1. Sn4Ge2Se3Te3 in P2/m, No. 10, under biaxial strain of -1% in the (001) plane: PET-MAD-S 1.6 (machine-learned potential) volume 27.8 Å³/atom